Calculated properties

Task: estimate the ωB97X-D3(BJ) result for gaseous SnF3Cl⁺ (doublet, cation of: chlorotrifluorotin).
Answer: Hirshfeld charge on the Sn atom 1.08 e, Hirshfeld charge on each F atom -0.18 e, Hirshfeld charge on the Cl atom 0.45 e, Hirshfeld spin population on the Sn atom 0.02, Hirshfeld spin population on each F atom 0.00 and Hirshfeld spin population on the Cl atom 0.97

Task: estimate the ωB97X-D3(BJ) result for gaseous Sn(vinyl)3 (name: trivinyltin).
Answer: Hirshfeld charge on the Sn atom 0.37 e, Hirshfeld charge on each vinyl ligand -0.12 e, Hirshfeld spin population on the Sn atom 0.71 and Hirshfeld spin population on each vinyl ligand 0.10

Q: What does ωB97X-D3(BJ) give for gaseous SnF(NH2)2 (name: diamidofluorotin)?
A: The Hirshfeld charge on the Sn atom is 0.55 e, the Hirshfeld charge on the F atom is -0.32 e, the least positive Hirshfeld charge on one amido ligand is -0.12 e, the most positive Hirshfeld charge on one amido ligand is -0.10 e, the Hirshfeld spin population on the Sn atom is 0.54 and the Hirshfeld spin population on the F atom is 0.05.

Q: What does ωB97X-D3(BJ) give for gaseous SnH2(NMe2) (name: (dimethylamido)dihydridotin)?
A: The Hirshfeld charge on the Sn atom is 0.30 e, the Hirshfeld charge on each lone H on the central Sn is -0.09 e, the Hirshfeld charge on the dimethylamido ligand is -0.12 e, the Hirshfeld spin population on the Sn atom is 0.61, the Hirshfeld spin population on each lone H on the central Sn is 0.08 and the Hirshfeld spin population on the dimethylamido ligand is 0.24.

Q: What does ωB97X-D3(BJ) give for gaseous SnMe3(OiPr)⁺ (doublet, cation of: isopropoxotrimethyltin)?
A: The Hirshfeld charge on the Sn atom is 0.66 e, the Hirshfeld charge on each methyl ligand is -0.01 e, the Hirshfeld charge on the isopropoxo ligand is 0.37 e, the Hirshfeld spin population on the Sn atom is 0.01, the Hirshfeld spin population on each methyl ligand is 0.01 and the Hirshfeld spin population on the isopropoxo ligand is 0.96.

Q: What does ωB97X-D3(BJ) give for gaseous SnMe(NMe2)2⁺ (singlet, cation of: bis(dimethylamido)(methyl)tin)?
A: The Hirshfeld charge on the Sn atom is 0.80 e, the Hirshfeld charge on the methyl ligand is 0.07 e and the Hirshfeld charge on each dimethylamido ligand is 0.07 e.

Q: What does ωB97X-D3(BJ) give for gaseous SnH2(NMe2)⁺ (singlet, cation of: (dimethylamido)dihydridotin)?
A: The Hirshfeld charge on the Sn atom is 0.83 e, the Hirshfeld charge on each lone H on the central Sn is 0.01 e and the Hirshfeld charge on the dimethylamido ligand is 0.15 e.

Task: estimate the ωB97X-D3(BJ) result for gaseous Sn(vinyl)3⁺ (singlet, cation of: trivinyltin).
Answer: Hirshfeld charge on the Sn atom 0.77 e and Hirshfeld charge on each vinyl ligand 0.08 e

Q: What does ωB97X-D3(BJ) give for gaseous SnF4(NMe3) (name: tetrafluoro(trimethylamine)tin)?
A: The Hirshfeld charge on the Sn atom is 0.79 e, the least positive Hirshfeld charge on one F atom is -0.29 e, the most positive Hirshfeld charge on one F atom is -0.28 e and the Hirshfeld charge on the trimethylamine ligand is 0.35 e.

Task: estimate the ωB97X-D3(BJ) result for gaseous Sn(OH)(dmamp) (name: (1-dimethylamino-2-methyl-2-propoxo)(hydroxo)tin).
Answer: Hirshfeld charge on the Sn atom 0.35 e, Hirshfeld charge on the hydroxo ligand -0.28 e and Hirshfeld charge on the 1-dimethylamino-2-methyl-2-propoxo ligand -0.07 e

Task: estimate the ωB97X-D3(BJ) result for gaseous SnF4(thf)⁺ (doublet, in loosely held pieces, cation of: tetrafluoro(tetrahydrofuran)tin).
Answer: Hirshfeld charge on the Sn atom 1.00 e, least positive Hirshfeld charge on one F atom -0.26 e, most positive Hirshfeld charge on one F atom -0.22 e, Hirshfeld spin population on the Sn atom 0.00 and Hirshfeld spin population on each F atom 0.00

Task: estimate the ωB97X-D3(BJ) result for gaseous Sn(NEtMe)2⁻ (doublet, anion of: bis(ethylmethylamido)tin).
Answer: Hirshfeld charge on the Sn atom -0.13 e, Hirshfeld charge on each ethylmethylamido ligand -0.43 e, Hirshfeld spin population on the Sn atom 0.79 and Hirshfeld spin population on each ethylmethylamido ligand 0.1

Q: What does ωB97X-D3(BJ) give for gaseous SnCl(NH2)3⁻ (doublet, anion of: triamidochlorotin)?
A: The Hirshfeld charge on the Sn atom is 0.33 e, the Hirshfeld charge on the Cl atom is -0.49 e, the least positive Hirshfeld charge on one amido ligand is -0.29 e, the most positive Hirshfeld charge on one amido ligand is -0.27 e, the Hirshfeld spin population on the Sn atom is 0.53 and the Hirshfeld spin population on the Cl atom is 0.15.